Simulation summary

Q: What does DD-PBE0 on r2SCAN+rVV10 geometries give for rock-salt MgO with 1 Ti for Mg and 2 Li for Mg in 16 formula units (lowest arrangement found, stress-free, space group I4/mmm) (remark: not checked against measurements)?
A: The calculated E_g is 6.05 eV.

Q: What does PBE0-D3(BJ)/SMD//B3LYP-D4 give for the aqueous cleavage of the B-O bond of B(OH)2-OSi(OH)3 (a cluster model of borosilicate glass) by water (helped by HF) (3 further explicit waters, etchant at 1 mol/L, associative path) (remark: this method missed its lab check)?
A: The ΔG(INT) vs. separated reactants (adduct, 25 °C) is 35.5 kJ mol⁻¹.